Calculated properties

| formula | space group | method | atomic volume [Å3/atom] |
|---|---|---|---|
| Ti2NbO2N3 | Cmcm | r2SCAN | 11.8 |
| cubic Ba2TiNbO6 | Fm-3m, #225 | r2SCAN | 13.3 |